{"formula": "Pd5InP", "sg": "P4/mmm", "case": "(100) surface, ending in Pd3P over Pd2In and, on the other side, ending in Pd2In over Pd3P", "xc": "DFT-r2SCAN", "mean surface energy γ [J m⁻²]": 1.48, "mean direction-averaged surface stress (tensile positive) [N/m]": 1.7}
{"formula": "ordered AgTe1.5S0.5(13-2)", "sg": "Cc", "case": "terminated by 3 Te (out of Ag4Te5), with TeS2 beneath and, on the other side, terminated by Ag4Te2 (out of Ag4Te5), with TeS2 beneath", "xc": "r²SCAN+rVV10", "mean surface energy γ [J m⁻²]": 0.46, "mean direction-averaged surface stress (tensile positive) [N/m]": -0.3}
{"formula": "UNi2B2C", "sg": "I4/mmm", "case": "(001) surface, ending in UC over B and, on the other side, ending in B over 2 Ni", "xc": "DFT-r2SCAN", "mean surface energy γ [J m⁻²]": 2.14, "mean direction-averaged surface stress (tensile positive) [N/m]": 1.2}
{"formula": "GeSb4Se4(0001)", "sg": "P-3m1", "case": "Sb-terminated, with Sb beneath and, on the other side, Se-terminated, with Sb beneath", "xc": "r²SCAN+rVV10", "mean surface energy γ [J m⁻²]": 0.18, "work of cleavage [meV/Å²]": 22.5, "mean direction-averaged surface stress (tensile positive) [N/m]": 0.6}
{"formula": "Li2CuO2(101)", "sg": "Immm", "case": "Li-terminated, with O beneath and, on the other side, Cu-terminated, with Li beneath", "xc": "DFT-r2SCAN", "mean surface energy γ [J m⁻²]": 1.16, "unoccupied surface-state position below the conduction band edge [eV]": 0.67, "mean direction-averaged surface stress (tensile positive) [N/m]": 1.2}
{"formula": "Ti2Ru3As2(01-12)", "sg": "R3m", "case": "terminated by half a plane of Ru, with 2 Ti beneath and, on the other side, terminated by half a plane of Ru, with As beneath", "xc": "DFT-r2SCAN", "mean surface energy γ [J m⁻²]": 2.09, "mean direction-averaged surface stress (tensile positive) [N/m]": 1.0}
{"formula": "Sr5Sn3(001)", "sg": "I4/mcm", "case": "Sn-terminated, with 2 Sr beneath and, on the other side, terminated by 2 Sr, with SrSn2 beneath", "xc": "DFT-r2SCAN", "mean surface energy γ [J m⁻²]": 0.77, "mean direction-averaged surface stress (tensile positive) [N/m]": -0.4}
{"formula": "Ni3Pt(101)", "sg": "I4/mmm", "case": "Ni-terminated, with Ni and Pt beneath and, on the other side, Ni-terminated, with Pt beneath", "xc": "DFT-r2SCAN", "mean surface energy γ [J m⁻²]": 2.34, "mean direction-averaged surface stress (tensile positive) [N/m]": 1.1}
{"formula": "La5Ge2C2(110)", "sg": "Pbam", "case": "Ge-terminated, with Ge and La beneath and, on the other side, La-terminated, with La and C beneath", "xc": "DFT-r2SCAN", "mean surface energy γ [J m⁻²]": 0.99, "mean direction-averaged surface stress (tensile positive) [N/m]": 1.1}
{"formula": "Ti3N", "sg": "P6322", "case": "(10-10) surface, ending in Ti2N over Ti2N and, on the other side, ending in 2 Ti over Ti2N", "xc": "DFT-r2SCAN", "mean surface energy γ [J m⁻²]": 2.39, "mean direction-averaged surface stress (tensile positive) [N/m]": 1.7}
{"formula": "Sc5NiCu4", "sg": "P4/mmm", "case": "(001) surface, ending in Sc over Ni and, on the other side, ending in Cu over Sc, Cu, Sc and Cu", "xc": "DFT-r2SCAN", "mean surface energy γ [J m⁻²]": 1.65, "mean direction-averaged surface stress (tensile positive) [N/m]": 1.1}
{"formula": "TaW2Mo(001)", "sg": "Immm", "case": "TaMo-terminated, with 2 W beneath and, on the other side, terminated by 2 W, with TaMo beneath", "xc": "DFT-r2SCAN", "mean surface energy γ [J m⁻²]": 3.25, "mean direction-averaged surface stress (tensile positive) [N/m]": 4.3}
{"formula": "Bi2Ge3Te6(0001)", "sg": "R3m", "case": "Te-terminated, with Bi, Te, Bi, Te, Ge, Te and Ge beneath and, on the other side, Ge-terminated, with Te, Te, Ge, Te and Ge beneath", "xc": "r²SCAN+rVV10", "mean surface energy γ [J m⁻²]": 0.28, "mean direction-averaged surface stress (tensile positive) [N/m]": 0.7}
{"formula": "YCr4Al8(110)", "sg": "I4/mmm", "case": "terminated by 2 Cr, with 2 Al beneath and, on the other side, terminated by 2 Al, with 2 Al and YCr2 beneath", "xc": "DFT-r2SCAN", "mean surface energy γ [J m⁻²]": 1.77, "mean direction-averaged surface stress (tensile positive) [N/m]": 1.2}
{"formula": "MgZnSi2P4(101)", "sg": "I-4", "case": "terminated by half a plane of P, with Zn beneath and, on the other side, terminated by half a plane of P, with Mg beneath", "xc": "DFT-r2SCAN", "mean surface energy γ [J m⁻²]": 1.17, "mean direction-averaged surface stress (tensile positive) [N/m]": 1.5}
{"formula": "FeNi3(001)", "sg": "C2/m", "case": "Ni-terminated, with Ni and Fe beneath and, on the other side, Ni-terminated, with Fe beneath", "xc": "DFT-r2SCAN", "mean surface energy γ [J m⁻²]": 2.60, "mean direction-averaged surface stress (tensile positive) [N/m]": 1.7}
{"formula": "Sc3ZnN(111)", "sg": "Pm-3m", "case": "N-terminated, with Sc3Zn beneath and, on the other side, Sc3Zn-terminated, with N beneath", "xc": "DFT-r2SCAN", "mean surface energy γ [J m⁻²]": 2.07, "mean direction-averaged surface stress (tensile positive) [N/m]": -0.2}
{"formula": "ScSbTe3(102)", "sg": "Pnma", "case": "terminated by Sb (out of SbTe3), with Te, 2 Te (out of SbTe3), Sc and Te beneath and, on the other side, Te-terminated, with SbTe (out of SbTe3), Te, Sb, Te, Sc, Sc, Te, Sb, 3 Te (out of SbTe3) and Sc beneath", "xc": "r²SCAN+rVV10", "mean surface energy γ [J m⁻²]": 0.30, "unoccupied surface-state position below the conduction band edge [eV]": 0.58, "mean direction-averaged surface stress (tensile positive) [N/m]": 0.2}
{"formula": "LaGa2Al2(101)", "sg": "I4/mmm", "case": "La-terminated, with Al beneath and, on the other side, Al-terminated, with Ga beneath", "xc": "DFT-r2SCAN", "mean surface energy γ [J m⁻²]": 1.10, "mean direction-averaged surface stress (tensile positive) [N/m]": 1.1}
{"formula": "V8GaC4(001)", "sg": "C2/m", "case": "Ga-terminated, with V beneath and, on the other side, V-terminated, with C beneath", "xc": "DFT-r2SCAN", "mean surface energy γ [J m⁻²]": 2.55, "mean direction-averaged surface stress (tensile positive) [N/m]": 1.1}
{"formula": "CaLaPdAu(100)", "sg": "Amm2", "case": "CaPd-terminated, with LaAu beneath and, on the other side, LaAu-terminated, with CaPd beneath", "xc": "DFT-r2SCAN", "mean surface energy γ [J m⁻²]": 0.92, "mean direction-averaged surface stress (tensile positive) [N/m]": 0.8}
{"formula": "β′-NbRu(100)", "case": "Nb-terminated, with Ru beneath and, on the other side, Ru-terminated, with Nb beneath", "xc": "DFT-r2SCAN", "mean surface energy γ [J m⁻²]": 2.52, "mean direction-averaged surface stress (tensile positive) [N/m]": 1.2}
{"formula": "HoAuPb(111)", "sg": "F-43m", "case": "Pb-terminated, with Au beneath and, on the other side, Ho-terminated, with Au beneath", "xc": "DFT-r2SCAN", "mean surface energy γ [J m⁻²]": 1.18, "mean direction-averaged surface stress (tensile positive) [N/m]": -0.1}
{"formula": "VMoC", "sg": "P3m1", "case": "(0001) surface, ending in Mo over C and, on the other side, ending in V over C", "xc": "DFT-r2SCAN", "mean surface energy γ [J m⁻²]": 2.71, "mean direction-averaged surface stress (tensile positive) [N/m]": 1.0}